Calculated properties

| Crystal | Space group | Case | Theory | Remark | Result | observed |
|---|---|---|---|---|---|---|
| SrNdV$_2$O$_5$ | P4/mmm | - | PET-OMat-S (machine-learned potential) | without LO-TO splitting | top zone-centre optical mode 636 cm^-1 | - |
| 2H-SnS$_2$ | P$\bar{3}$m1 | (0001) biaxial strain, ε = -2.4% | GW (G0W0@PBE) | - | calculated VBM–CBM gap 2.23 eV | unstrained SnS2 (hexagonal, P-3m1): band gap = 2.3 eV |
| ZnGa2Te4 | Aem2 | - | DFT (PBE) | - | ρ 5.386 g/cc; mean NN distance 2.656 Å; a-axis lattice constant 8.578 Å; cell parameter along the b axis 8.571 Å; c 12.00 Å | ZnGa2Te4 (phase not stated): density = 5.67 g/cm³ (defect chalcopyrite structure uncertain) |
| ordered Mg$_{0.5}$Zn$_{0.5}$Te | P3m1 | - | HSE06@PBE | - | calculated direct band gap 2.379 eV | - |
| ordered Ta$_{0.25}$Nb$_{0.75}$Te$_2$ | P3m1 | - | PBE+D3(BJ) | - | formation energy -0.42 eV/atom | - |
| CrFeNi$_3$Pt$_3$ | P$\bar{4}$m2 | - | MACE-MPA-0 (machine-learned potential) | - | isotropic shear modulus μ (Hill approximation) 92.12 GPa; modulus of elasticity (Hill average) 241.6 GPa; C$_{11}$ 284.6 GPa; C$_{12}$ 173.3 GPa; C$_{13}$ 169.3 GPa; C$_{33}$ 326.9 GPa | - |
| PbTi$_2$SnS$_6$ | P4/mmm | - | DFT (PBE) | - | formation energy -0.76 eV/atom | - |
| CsCl-type ThBi | - | - | DFT (PBEsol) | - | formation energy -0.60 eV/atom | - |
| CdMg3O4 | Cm | +5.4% shear strain between [010] and [001] | DFT (PBE) | - | strain energy 4.432 meV atom⁻¹; stress in shear 1.972 GPa | - |
| ZrSnS$_2$Se$_2$ | P3m1 | - | PBE0@PBE | - | calculated VBM–CBM gap 1.99 eV | - |
| HfTi$_7$Si$_7$Ge | Pm | - | DFT (PBE) | - | DOS within ~0.4 eV of E$_F$ 0.408 states/eV per atom | - |
| TiMo$_2$N$_3$ | P$\bar{6}$m2 | - | DFT (PBE) | - | volume per atom 10.0 Å³/atom | - |
| NaLiTa$_2$O$_6$ | Pmm2 | - | MACE-MPA-0 (machine-learned potential) | - | K$_0$ 145 GPa | - |
| PtNi$_2$Cu$_4$ | R3m | - | EAM (force field) | - | volume per atom 11.9 Å³/atom | - |
| Sc2GaAl | Cmmm | +2.4% biaxial strain in the (100) plane, other dimensions held | DFT (PBE) | - | mean NN distance 3.000 Å; shortest bond length from Ga to its first coordination sphere 3.000 Å; longest Ga–X distance (X = first-shell neighbor) 3.220 Å | - |
| Ge$_4$S$_2$SeTe | Pm | (001) biaxial strain, ε = +1% | rev-vdW-DF2 | - | electron band mass 0.17 m₀ | - |